Computed values

Zn3In2F8 in C2/m, at 300 K by r2SCAN+rVV10 -> lattice thermal conductivity (kL) 1.6 W/m-K, κL (isotopically pure) 1.6 W/m-K, lattice thermal conductivity κL for 100 nm grains 1.3 W/m-K, lattice thermal diffusivity 0.72 mm²/s, constant-volume heat capacity 2.25 MJ/(m³ K), anharmonic linewidth/frequency (heat-capacity-weighted, %) 5.7
Bi2O3 in P21/c, at 300 K by r²SCAN -> a-axis lattice thermal conductivity 0.81 W/m-K, lattice thermal conductivity along [010] 1.2 W/m-K, κL along c 0.94 W/m-K